{"formula": "Ge(100)-(2×1):Cl (one Cl per dimer atom) with 12.5 O per nm² adsorbed", "case": "removal of one surface atom as GeO(g), surface unit cell of 1.28 nm²", "xc": "r²SCAN+rVV10", "remark": "not checked against measurements; a rebuilt layer, which a real surface needn't reach; an upper bound", "minimum removal energy over the sites sampled, any ligands coming from the surface [eV]": 3.66}